rev-vdW-DF2 predicts that substitutional Pd on one Si site 4.5 Å below the Si-terminated IrSi(011) surface (indices refer to a cell with b < a < c) (remark: this method missed its lab check on pure metals; a whole plane shifted sideways, so it may depend on the slab's size) has a Pd_Si defect formation energy with chemical potentials from solid Pd and solid Si of 3.02 eV.
HSE06 on r2SCAN geometries gives an extra Sb atom in hydrogenated amorphous silicon carbide (SiC:H) with 42% H (charge +1, Fermi level at mid-gap, mean over cells' lowest sites) (remark: not checked against measurements; the glass is a bond-switching model; the glass settled further in some cells) a solution energy relative to a free Sb atom of 0.15 eV.
r2SCAN+rVV10 predicts that an isolated slab with 8 metal-atom layers built from bulk ferroelectric Pca21 HfO₂ in the (101) orientation (slab at +3% equibiaxial strain, polar axis along [001], coverage of 1 OH⁻ (positive face) and 1 H⁺ (negative face) per 39 Å²) (remark: not checked against measurements; the bare film is only metastable; sensitive to the arrangement of H) has an ionisation potential shift relative to the clean slab (measured from the bulk valence band maximum, averaged over the two faces) of 0.17 eV.
LAK with a full core hole on r2SCAN geometries gives an O atom (neighbours Zn at 1.96 Å (which has 4 O), Zn at 1.99 Å (4 O), In at 2.17 Å (6 O), Zn at 2.21 Å (5 O)) in amorphous In-Zn oxide (In:Zn = 1:2) (defect-free, quenched sample 1, 1 eV broadening, energy scale calibrated to ZnO's measured peak) (remark: such values missed their lab check; a learned potential made the glass) an O K-edge onset energy (σ = 0.25 Mb) of 531.46 eV, an O K-edge XAS centroid (528–548 eV) of 538.30 eV, an energy of the 1st of 4 peaks in the oxygen K-edge X-ray absorption spectrum of 534.8 eV, an O K-edge XAS peak position (peak 2 of 4) of 537.3 eV, an energy of the 3rd of 4 absorption maxima at the oxygen K edge of 541.7 eV and an energy position of peak 4 of 4 in the O K-edge X-ray absorption near-edge structure of 545.2 eV.
r2SCAN+rVV10 gives one He atom in a-SnO₂ (at rest in the lowest-energy site of one cell, centered 1.52 Å from the nearest atom of the pristine glass, shortest contact He–O 2.33 Å) (remark: a learned potential made the glass; bonds of the glass change) a highest harmonic normal-mode frequency of the gas species with the glass network fixed of 460 1/cm, a 2nd largest harmonic wavenumber of the guest species with the host immobilized of 270 1/cm and a 3rd highest harmonic frequency from the guest-only partial Hessian of 210 1/cm.
DFT-r2SCAN predicts that a manganese substitutional on titanium in rutile titanium dioxide (spin state with total moment 4 μB for defect charge -1 and 5 μB for defect charge -2) (remark: depends on the cell's size; the host also self-traps holes; such values missed their lab check) has a full width at half maximum of the emission band at 0 K for hole capture at charge -2 of 0.54 eV.
BEEF-vdW on rev-vdW-DF2 geometries gives an ordered monolayer of the phosphonic acid C12H27O3P (R-PO(OH)2 → RPO3H* + ½ H2, R = dodecyl) on bare Re(0001) (4.36 molecules per nm², 2 per cell) (remark: this kind of calculation missed its lab check; such changes were mostly too negative) a ΔΦ of -2.45 eV.
rev-vdW-DF2 predicts that MoOCl₃ on Cl-precovered Mo(110) (8.0 Cl/nm²) (A = 1.12 nm²) (remark: the layer rearranges into a higher form than its reference, and a lower one may exist) has a shortest Mo(adsorbate)–Mo(surface) bond length of 2.45 Å, a nearest surface Mo distance from adsorbate Cl of 2.62 Å, a nearest surface Mo distance from adsorbate O of 2.04 Å, a largest Mo-Cl bond length inside the adsorbate of 2.35 Å and a molybdenum–oxygen bond length in the adsorbate of 2.07 Å.
DFT-HSE06 predicts that the vacancy–silicon complex (Va(Al)–Si(Al)) in 2H-aluminum nitride (charge -1, spin 1/2, about C1 symmetry, nucleus: N with 3 Al at 1.87 to 1.88 Å, with the most spin) has a ¹⁴N isotropic hyperfine coupling constant of 29.4 MHz, a ¹⁴N anisotropic hyperfine constant b (A∥ = a + 2b) of 37.4 MHz, a ¹⁴N NQCC of 5.51 MHz, an asymmetry parameter of the electric-field-gradient (EFG) tensor of 0.04, a ∫(ρ↑ − ρ↓) dV over the atom's Voronoi cell of 0.830 electrons and a s-projected spin magnetization within the atom's PAW sphere of 0.021 electrons.
DD-PBE0 on HSE06 geometries gives a chromium substitutional on lanthanum in hexagonal lanthanum oxide (charge +1, spin 1, about C3v symmetry, nucleus: La with 7 O at 2.33 to 2.69 Å, 3.38 Å from the atom with the most spin, mean of 3 alike) a ∫(ρ↑ − ρ↓) dV over the atom's Voronoi cell of 0.003 electrons.
DFT-r2SCAN gives the 13 O atoms (those within 4 Å of the defect) at an O vacancy (charge 0; the missing O was bonded to 2 In and 2 Zn; nearest metals In at 1.7 Å, Zn at 1.7 Å, In at 2.4 Å, Zn at 2.7 Å and Zn at 3.1 Å) in amorphous In-Ga-Zn-O (In:Ga:Zn = 5:1:6) (remark: not checked against measurements; a learned potential made the glass) an initial-state contribution to the mean oxygen 1s binding-energy shift from the same atoms in the absence of the defect of 0.05 eV.
ωB97M-V//ωB97X-D3(BJ) gives the product complex of the vapor-phase ligand redistribution AlHF₂ + SiH₄ → AlH₂F + SiH₃F (S = 0) (remark: not checked against measurements) a ΔH_298 with respect to the isolated reactants of 7.1 kJ mol⁻¹.
BEEF-vdW on rev-vdW-DF2 geometries gives an ordered monolayer of the thiol C12H23F3S (R-SH → RS* + ½ H2, R = 12,12,12-trifluorododecyl) on bare (111)-oriented aluminum surface (remark: not checked against measurements; a thicker slab binds a little more weakly; a small difference, which magnifies errors) an incremental reaction energy per added molecule (3.63 → 4.15 nm⁻², negative if exothermic) of -1.2 eV and an incremental reaction energy per added molecule (4.15 → 4.84 nm⁻², negative if exothermic) of 0.0 eV.
r2SCAN+rVV10 on rev-vdW-DF2 geometries predicts that an ordered monolayer of the carboxylic acid C3H6O2 (R-COOH → RCOO* + ½ H2, R = ethyl) on bare (111)-oriented nickel surface (1-molecule cell, 3.85 molecules/nm²) (remark: not checked against measurements) has a monolayer formation energy per molecule from the uncoated substrate and the vapor (negative values favorable) of -1.30 eV and a work function of the surface without the monolayer of 5.01 eV.
optB88-vdW//rev-vdW-DF2 predicts that the reaction 3 RhCl(PF3)2(g) + 11/4 Si2H6(g) → Rh3Si4(s) + 6 PF3(g) + 3/2 SiCl2(g) + 33/4 H2(g) (remark: this method missed its lab check, putting depositions too far uphill) has a reaction energy from total electronic energies of -5.95 eV, a reaction free energy at 200 °C with each gas at 1 bar of -12.33 eV, a reaction free energy at 300 °C with each gas at 1 bar of -13.50 eV and a reaction free energy at 400 °C with each gas at 1 bar of -14.67 eV.
transition-state theory with Eckart tunneling on PBE0-D3(BJ)//ωB97X-D3(BJ) gives the gas-phase abstraction Ti(N(CH3)2)2Cl2 + H → Ti(N(CH3)2)2Cl + HCl (remark: not checked against measurements; a lower saddle may exist) a log10 of the high-pressure-limit rate constant (cm³ molecule⁻¹ s⁻¹) at 100 °C of -14.9, a log10 of the high-pressure-limit rate constant (cm³ molecule⁻¹ s⁻¹) at 200 °C of -14.1, a log10 of the high-pressure-limit rate constant (cm³ molecule⁻¹ s⁻¹) at 300 °C of -13.6 and a log10 of the high-pressure-limit rate constant (cm³ molecule⁻¹ s⁻¹) at 400 °C of -13.2.
PBEsol ΔSCF on HSE06 geometries predicts that an O atom (bonded to 2 Si at 1.63 Å with an angle of 167°; 4.5 Å from the defect's centre; 0.1 Å into the Si from the Si/SiO2 interface at the channel's lower face) at an O vacancy (charge 0; 1.7 Å into the amorphous SiO2 from the SiO2/Hf0.5Zr0.5O2 interface nearest the channel's lower face) in a stack of Hf₀.₅Zr₀.₅O₂/SiO₂/(001) Si heterostructure (remark: atoms' shifts narrowly missed their lab check; one small model of the interface) has an O 1s binding energy shift with respect to the same atom without the defect of -0.03 eV, an O 1s core-level shift in the initial-state approximation, with respect to the same atom in the absence of the defect of -0.02 eV and a final-state (screening) contribution to the O 1s binding energy shift relative to the same atom in the defect-free structure of -0.01 eV.
transition-state theory with Eckart tunneling on r2SCAN-D4//ωB97X-D3(BJ) gives the gas-phase ligand exchange Sn(N(CH₃)₂)4 + BH₃ → SnH(N(CH₃)₂)3 + BH₂N(CH₃)₂ (remark: not checked against measurements; in ωB97M-V at 300 °C it's limited by collisions, so only an upper bound; overstated, as the saddle lies below the reactants) a log10 of the high-pressure-limit rate constant (cm³ molecule⁻¹ s⁻¹) at 100 °C of -9.2, a log10 of the high-pressure-limit rate constant (cm³ molecule⁻¹ s⁻¹) at 200 °C of -9.2, a log10 of the high-pressure-limit rate constant (cm³ molecule⁻¹ s⁻¹) at 300 °C of -9.1 and a log10 of the high-pressure-limit rate constant (cm³ molecule⁻¹ s⁻¹) at 400 °C of -9.1.
r2SCAN+rVV10 with HSE06 band edges gives a palladium substitutional on aluminum in ordered In₀.₇₅Al₀.₂₅As (P4̄3m, No. 215) (atomically ordered alloy) (remark: spin-orbit coupling matters here, and is left out; less sure for a partly filled d or f shell) a (+/0) defect level above the top of the valence band of 0.32 eV, a (+/0) defect level below the bottom of the conduction band of 0.72 eV, a (0/-) defect level above the top of the valence band of 0.68 eV and a (0/-) defect level below the bottom of the conduction band of 0.36 eV.
transition-state theory on PBEsol with r2SCAN+rVV10's prefactor predicts that a Sn adatom on Au(100) (remark: the same calculation in r2SCAN+rVV10 missed its lab check on barriers) has a hopping rate per path in the easiest direction at 25 °C of 0.19 s⁻¹, a hopping rate per path in the easiest direction at 100 °C of 79 s⁻¹, a hopping rate per path in the easiest direction at 250 °C of 79000 s⁻¹ and a hopping rate per path in the easiest direction at 400 °C of 3.6e+06 s⁻¹.
DFT-r2SCAN predicts that an Na atom inserted into amorphous Pd₈₀Si₂₀ (largest interstitial voids as initial sites, relaxed, arithmetic mean over sites) (remark: not checked against measurements; a learned potential made the glass) has a solution energy with bulk sodium as the reference state of 0.50 eV and an E_sol at the saddle point of the easiest hop, referenced to bulk Na of 1.44 eV.
HSE06-D3//r2SCAN+rVV10 gives NMe3 adsorbed on Si(111), with one H on each top Si atom (coverage 0.87 per nm², intact) (remark: not checked against measurements) an adsorption energy, negative when adsorption is favourable of -0.37 eV.
LC-ωPBE-D3(BJ)/SMD//B3LYP-D4 gives the aqueous cleavage of the Si-As bond of SiH2(OH)-AsH2 (a cluster model of arsenic-doped silicon) by HF2⁻ with NH4⁺ (3 further explicit waters, etchant at 1 mol/L, its parts already together, associative path) (remark: this method missed its lab check) a G_rel of the reactant complex (RC) at 25 °C, with the infinitely separated reactants set to zero of 22.8 kJ mol⁻¹, a G(TS1) − G(separated reactants) for Si–F bond formation with H transfer at 25 °C of 50.7 kJ mol⁻¹, a ΔG(INT) vs. separated reactants (adduct, 25 °C) of 40.2 kJ mol⁻¹ and a free energy of the product complex with respect to the isolated reactants at 25 °C of -66.7 kJ mol⁻¹.
DFT-r2SCAN predicts that the lithium–nitrogen complex (Liᵢ–N(O)) in low quartz (silica) (ground-state configuration in each charge state) (remark: not checked against measurements) has a relaxation volume ΔV_rel of the +1 charge state, Fermi energy at the valence band edge of 8.1 Å³ and a relaxation volume for q = +1, EF at the CBM of 23.0 Å³.